Simulation summary

Crystal & Space group & Method & Remark & Result \\
\hline
Ba4GeAs4 & P-43n & r2SCAN + SOC & - & valence spin splitting 0.00 meV; conduction spin splitting 0.00 meV \\
Cs2RbInSb2 & Ibam & r2SCAN+rVV10 & - & energy above hull 0.0 meV/atom; cohesive energy 2.38 eV/atom; density 4.47 g/cm³; formation energy with spin-orbit coupling -0.614 eV/atom \\
ZnRh$_2$Te$_4$ & Fd-3m, no. 227 & r2SCAN+rVV10 & - & formation energy -0.43 eV per atom \\
RbB$_3$N$_2$H$_{12}$ & P2$_1$/c, no. 14 & r2SCAN & - & energy above hull 44 meV/atom; cohesive energy 3.58 eV/atom; density 1.54 g/cm³ \\
TaCuGe & Pnma, no. 62 & r2SCAN & - & colour CIELAB (L*) 76; colour CIELAB (a*) -1; colour CIELAB (b*) 2; colour CIELAB (C*) 3 \\
La$_2$Se$_5$ & Cmcm, no. 63 & r2SCAN+rVV10 & - & plasma frequency 5.72 eV; rms Fermi velocity 13.9 ×10⁵ m/s; resistivity times mean free path 21.0 ×10⁻¹⁶ Ω m²; lowest plasma frequency 0.05 eV; highest plasma frequency 7.07 eV; resistivity times mean free path along best axis 13.8 ×10⁻¹⁶ Ω m² \\
Cs$_3$ScV$_2$O$_8$ & P-3m1, no. 164 & r2SCAN & - & bulk modulus 58 GPa \\
Ir3GaAl2 & P4/mmm & r2SCAN & metallic, and in good metals electrons carry most of the heat & bulk over shear modulus 2.47; longitudinal sound speed 5.20 km/s; transverse sound speed 2.66 km/s; mean sound speed 2.98 km/s; Debye temperature 373 K; minimum lattice thermal conductivity 1.0 W/(m K) \\